Crystal & Space group & Theory & Remark & Result \\
\hline
LiNbAs2O6 & C2 & r2SCAN & - & electron effective mass along a direction 3° from [100] 2.2 m_0; conduction-band effective mass along b 5.3 m_0; me* at 3° from the ab-plane normal 13 m_0 \\
ordered W0.5Mo0.5 & #227 & r2SCAN & metallic, and in good metals electrons carry most of the heat & electronic part of the thermal conductivity at 300 K derived from the electrical resistivity via the W–F law 120 W/mK; B/G ratio 2.09; longitudinal elastic wave velocity (vl) 5.75 km s⁻¹; shear wave velocity 3.11 km s⁻¹; mean sound velocity vm 3.47 km s⁻¹; Debye characteristic temperature 411 K; minimum lattice thermal conductivity 1.1 W/mK \\
Ni6Fe2Ge & #12 & r2SCAN & - & spontaneous magnetization 1.11 T; P(EF) -54 % \\
Zr6Fe2Ir & Immm & r2SCAN & - & 4d-projected local density of states at the Fermi level per eV per zirconium atom 0.80; 3d-projected local density of states at the Fermi level per eV per iron atom 0.56; 5d-projected local density of states at the Fermi level per eV per iridium atom 0.22 \\
Ba2SiTe5 & #62 & HSE06 & - & calculated bandgap energy 0.6 eV \\
InCu2Zr2 & #65 & r2SCAN & - & elastic constant C11 174 GPa; elastic constant C12 86.8 GPa; elastic constant C13 113 GPa; elastic constant C22 211 GPa; elastic constant C23 59.8 GPa; elastic constant C33 136 GPa \\
Ga4PtIrY2 & #38 & r2SCAN & - & mean Bader charge on yttrium atoms 1.73 e; mean Bader charge on iridium atoms -1.71 e; mean Bader charge on platinum atoms -1.67 e; mean Bader charge on gallium atoms -0.02 e \\
Ru4YCa & #216 & r2SCAN & - & net magnetic moment μ 0.6 Bohr magnetons per atom \\
IrNi3La2Si4 & #115 & r2SCAN & - & electron occupation of the 5d subshell per iridium atom 8.0; Ir 5d-band center vs. EF (occupied states) -3.49 eV; electron occupation of the 3p subshell per silicon atom 2.9; Si 3p-band center vs. EF (occupied states) -3.54 eV \\
NpCe3Rb4Te8 & #166 & r2SCAN+rVV10 & - & formation energy from the elements -1.6 eV atom⁻¹ \\
C8H12N6O4 & P21/c & r2SCAN+rVV10 & - & V/N 9 Å³/atom \\
CsRbCd2F6 & P4/mmm & r2SCAN & - & formation energy from the elements -2.7 eV atom⁻¹ \\